DFT results

Ba2Cu2TeSeF2 (P4mm); r2SCAN (remark: has imaginary modes); minimum phonon frequency (negative if imaginary) -32 cm^-1; phonon cutoff frequency 341 cm^-1; ωLO,max at Γ 341 cm^-1
Ca10(AsO4)6Se (P-3); r2SCAN; average second-order on-site IFC of Ca atoms 113 N/m; average second-order on-site IFC of As atoms 815 N/m; average second-order on-site IFC of O atoms 255 N/m; average second-order on-site IFC of Se atoms 73 N/m